crystal	symmetry	functional	remark	formation energy [eV per atom]
Pt2S3Se3Zr	P3m1	r²SCAN+D3(BJ)	-	-0.88
P3Sc4Se	I4/mmm	vdW-DF	doubtful: it includes the strain energy of another functional's geometry	-1.64
AsBa8Ge2P	I4/mmm	PET-MAD-S 1.6 (machine-learned potential)	-	-0.87
Ca2CdSe4Te2Zn3	P1	DFT-PBEsol	-	-0.90
AuBr2Rb3	I4/mmm	DFT-PBEsol	-	-1.25
Au2Mn	I4/mmm	DFT (LDA)	-	0.08
KLaRbS3TeY	Pm	r²SCAN+rVV10	-	-2.08
half-Heusler AsHfRh	-	mBEEF	-	-1.13